crystal	symmetry	case	theory	remark	result
CuSbF6	P-31c	-	DFT (r2SCAN)	-	D(E) averaged from about 0.4 eV below to about 0.4 eV above E_F 0.552 states/eV per atom
CoPd3Si4	Pm	Bi substituting for Si (site 4 of 4), 1 in 16	hybrid DFT (HSE06)	-	D(E) averaged from about 0.4 eV below to about 0.4 eV above E_F 0.214 states/eV per atom
Sc10Sn3Sb3	P31m	antimony-site indium, substituted fraction x = 1/9	DFT (LDA)	-	D(E) averaged from about 0.4 eV below to about 0.4 eV above E_F 0.878 states/eV per atom
RhCo4Pt3	C2/m	(010) surface, 6.6 Å thin film	GAM	doubtful: it includes the strain energy of another functional's geometry	surface energy 2.0 J m-2